DFT results

N12 run on SrCaRu₂Ge₂ (P4mm, no. 99), neutral Ca-on-Sr antisite, 24 atoms per supercell finished: N(E) within ~0.4 eV of E_F = 0.499 states/eV per atom
r2SCAN+D3(BJ) run on AgNCO (P2₁/m, no. 11), Li substituting for Ag, Li doping level: 12.5% finished: lattice parameter a = 3.334 angstrom, relative variation of the volume per atom = -1.503 %
HSE06 hybrid DFT run on (112̄0)-oriented AuCoO₂ surface (R3̄m, no. 166), 10.0 Å slab finished: electron affinity = 4.15 eV
DFT (PBEsol) run on Ba3Au2Ge4 (C2/m), (001) surface, 9.0 Å film finished: N(E) within ~0.2 eV of E_F = 0.707 states/eV per atom
LAK run on MgHfPt2As2 (I-42d) finished: N(E) within ~0.4 eV of E_F = 0.062 states/eV per atom
DFT-LDA run on CdO, (101)-cut slab, t ≈ 10 Å, outermost Cd atoms replaced with Hg finished: electron affinity = 5.41 eV
DFT (PBEsol) run on (001)-oriented V₄AlSe₈ surface (F4̄3m, no. 216), 10.1 Å slab finished: net magnetization = 0.37 Bohr magnetons per atom
rev-vdW-DF2 run on Al₂Te₅ (Cmc2₁, no. 36) finished: volume = 32.4 Å3/atom
r2SCAN+D3(BJ) run on Ga₆TeSe₂S₃ (P3m1, no. 156), Zn substituting for Ga (site 3 of 6), 1 of 18 replaced finished: energy of substitution = 0.61 eV
PET-OMAD-S (machine-learned potential) run on (100)-oriented Nb₆WPt surface (I4/mmm, no. 139), 4.6 Å slab finished: surface energy = 2.26 J m⁻²
DFT (PBEsol) run on Sr₂Au₃Sn₄Ge (P4̄m2, no. 115), neutral Sn self-interstitial, 30-atom cell, chemical potentials of the pure elements finished: formation enthalpy = 2.26 eV
HSE06 hybrid DFT run on SiP, As substituting for Si in a sheet, 1 of 32 replaced finished: WF = 4.60 eV
PET-OMAD-S (machine-learned potential) run on Ta3VCu2 (Amm2) finished: heat of formation = 0.09 eV per atom
DD-RSH-CAM run on CdHgZn₂Te₄ (Amm2, no. 38) finished: computed largest energy gap near the Fermi level = 1.417 eV, computed occupied-unoccupied gap = 1.417 eV
r2SCAN+rVV10 run on FeIn₂Se₄ (I4̄2m, no. 121), Ag substituting for Fe, 1 of 5 replaced (remark: doubtful: it includes the strain energy of another functional's geometry) finished: energy of substitution = 0.46 eV
DFT (PBEsol) run on SrAgVTe3 (P21/m), (001) surface, 9.4 Å film finished: net magnetization = 0.33 Bohr magnetons per atom
rigid-ion Morse (force field) run on Zn₂ZrSn₃O₁₀ (Cm, no. 8) finished: bulk modulus = 148 GPa
r2SCAN+D3(BJ) run on Nb6SnWS16 (Pm) (remark: doubtful: the average over energy may be far from the value at the Fermi level itself, and can even change the other way) finished: N(E) within ~0.4 eV of E_F = 0.604 states/eV per atom
r2SCAN meta-GGA run on (112̄0)-oriented EuPdP surface (P6₃/mmc, no. 194), 4.1 Å slab finished: net magnetization = 2.24 Bohr magnetons per atom
DFT (PBEsol) run on orthorhombic antiperovskite Ba₃SiO, neutral Cu in an interstitial position, 40-atom cell, chemical potentials of the pure elements (remark: doubtful: a label or description may not fit the structure that was computed) finished: formation enthalpy = 0.76 eV
r2SCAN meta-GGA run on Ti₂V₃Cu (R3̄m, no. 166) finished: lattice parameter a = 4.843 angstrom, cell parameter along the c axis = 12.70 angstrom, mass per unit volume = 6.028 g/cm3, mean nearest-neighbor separation = 2.579 angstrom, mean nearest-neighbour (NN) distance of titanium for a coordination number of 16 = 2.940 angstrom
DFT (PBEsol) run on WC-type ZrSe finished: C44 = 132.2 GPa, polycrystalline Poisson's ratio ν (Hill average) = 0.245, polycrystalline longitudinal sound velocity = 5.731 km/s, transverse wave speed c_T in a polycrystalline solid = 3.330 km/s, Debye temperature Θ_D from the average sound velocity = 409.0 K
HSE06 hybrid DFT run on Pd₃NiSi₄ (Pm, no. 6), neutral Ni-on-Pd antisite (site 3 of 3), 32 atoms per supercell finished: N(E) within ~0.4 eV of E_F = 0.241 states/eV per atom
r2SCAN meta-GGA run on Pt5Cu (C2/m) finished: volume = 14.7 Å3/atom